CsFe2Se3 in Cmcm, No. 63, (110) slab, 22.1 Å thick film | PBEsol+DMFT | largest local d moment surviving at long times in the paramagnet 1.173 μB | maximum instantaneous local moment of a d shell 2.095 μB | quasiparticle mass renormalisation 2.508
RhCo in I41/amd, No. 141, (101) slab, 13.0 Å thick film | PBEsol+DMFT | largest local d moment surviving at long times in the paramagnet 1.465 μB | maximum instantaneous local moment of a d shell 1.881 μB | quasiparticle mass renormalisation 2.380
TiN3Cl3 in P-1, No. 2 | PBEsol+DMFT | largest local d moment surviving at long times in the paramagnet 0.000 μB | maximum instantaneous local moment of a d shell 1.302 μB
Ti5Co6Cu in Immm, No. 71, (001) slab, 12.1 Å thick film | PBEsol+DMFT | largest local d moment surviving at long times in the paramagnet 0.211 μB | maximum instantaneous local moment of a d shell 1.645 μB | quasiparticle mass renormalisation 1.359
zinc-blende ZnSe in F-43m, Ni substituting for Zn, 25% Ni | PBEsol+DMFT | largest local d moment surviving at long times in the paramagnet 0.714 μB | maximum instantaneous local moment of a d shell 1.117 μB
CuV2F12 in P-1, No. 2 | PBEsol+DMFT | largest local d moment surviving at long times in the paramagnet 0.967 μB | maximum instantaneous local moment of a d shell 0.993 μB
NbW, film, in (111) orientation,, thickness: approx. 7 Å | PBEsol+DMFT | largest local d moment surviving at long times in the paramagnet 0.209 μB | maximum instantaneous local moment of a d shell 1.796 μB | quasiparticle mass renormalisation 1.090
Cu3Au-type PtNi3 | PBEsol+DMFT | largest local d moment surviving at long times in the paramagnet 0.321 μB | maximum instantaneous local moment of a d shell 1.056 μB
Fe4Pt4Ni5 in P-1, No. 2, V_Fe⁰ center, cell size N_atoms = 26 | PBEsol+DMFT | largest local d moment surviving at long times in the paramagnet 2.748 μB | maximum instantaneous local moment of a d shell 2.926 μB
brownmillerite-type Ca2Al2O5, Pd_Ca center, with 25% palladium | PBEsol+DMFT | largest local d moment surviving at long times in the paramagnet 1.679 μB | maximum instantaneous local moment of a d shell 1.757 μB
VP4 in C2/c | PBEsol+DMFT | largest local d moment surviving at long times in the paramagnet 0.611 μB | maximum instantaneous local moment of a d shell 1.965 μB | quasiparticle mass renormalisation 1.617
VTe2H in R3m, No. 160, v_V⁰ center, cell size N_atoms = 28 | PBEsol+DMFT | largest local d moment surviving at long times in the paramagnet 0.234 μB | maximum instantaneous local moment of a d shell 1.863 μB
Pd5Au2Te in I4/mmm, No. 139, (100) slab, 4.1 Å thick film | PBEsol+DMFT | largest local d moment surviving at long times in the paramagnet 0.033 μB | maximum instantaneous local moment of a d shell 0.667 μB | quasiparticle mass renormalisation 1.063
CuCr2Te4 in I41/amd, No. 141, Ga_Cu center, on 1 of 4 sublattice sites | PBEsol+DMFT | largest local d moment surviving at long times in the paramagnet 3.372 μB | maximum instantaneous local moment of a d shell 3.584 μB
tavorite-type HFeSO5 in C2/c, No. 15, V_O⁰ center (site 2 of 3), cell size N_atoms = 32 | PBEsol+DMFT (remark: not the ground state) | largest local d moment surviving at long times in the paramagnet 4.731 μB | maximum instantaneous local moment of a d shell 4.755 μB
ZrMn4In in F-43m, No. 216 | PBEsol+DMFT | largest local d moment surviving at long times in the paramagnet 3.045 μB | maximum instantaneous local moment of a d shell 3.359 μB
CrPd6Sn in P4/mmm, No. 123, V_Pd⁰ center (next to 8 Pd and 4 Sn), cell size N_atoms = 32 | PBEsol+DMFT | largest local d moment surviving at long times in the paramagnet 4.282 μB | maximum instantaneous local moment of a d shell 4.381 μB
Fe5Co6Ga in Immm, No. 71 | PBEsol+DMFT | largest local d moment surviving at long times in the paramagnet 2.431 μB | maximum instantaneous local moment of a d shell 2.686 μB
Ca2Ni3P4 in P-4m2, No. 115, V_Ni⁰ center (site 3 of 3), cell size N_atoms = 36 | PBEsol+DMFT | largest local d moment surviving at long times in the paramagnet 0.069 μB | maximum instantaneous local moment of a d shell 0.986 μB
VNi2Si3 in P-4m2, No. 115 | PBEsol+DMFT | largest local d moment surviving at long times in the paramagnet 0.585 μB | maximum instantaneous local moment of a d shell 1.977 μB
PdWP2 in P63/mmc, No. 194, C_P center, on 1 of 16 sublattice sites | PBEsol+DMFT | largest local d moment surviving at long times in the paramagnet 0.000 μB | maximum instantaneous local moment of a d shell 0.822 μB
VCuZn6 in P4/mmm, No. 123, v_V⁰ center, cell size N_atoms = 32 | PBEsol+DMFT | largest local d moment surviving at long times in the paramagnet 1.560 μB | maximum instantaneous local moment of a d shell 2.510 μB
CuF3 in P6322, No. 182, V_Cu⁰ center, cell size N_atoms = 24 | PBEsol+DMFT | largest local d moment surviving at long times in the paramagnet 1.769 μB | maximum instantaneous local moment of a d shell 1.831 μB
Ti2FeAl3 in P63/mmc, No. 194, (10-10) slab, 8.7 Å thick film | PBEsol+DMFT | largest local d moment surviving at long times in the paramagnet 0.470 μB | maximum instantaneous local moment of a d shell 1.831 μB | quasiparticle mass renormalisation 1.392